{"formula": "amorphous In-Ga-O with In:Ga = 1:5", "case": "O atom (bonded to 1 In and 2 Ga at 1.85 to 2.14 Å), defect-free, melt-quenched sample 4", "xc": "HSE06 on r2SCAN geometries", "remark": "such values missed their lab check; a learned potential made the glass; the sign means little, as η is near 1", "¹⁷O quadrupolar coupling constant C_Q [MHz]": 4.54}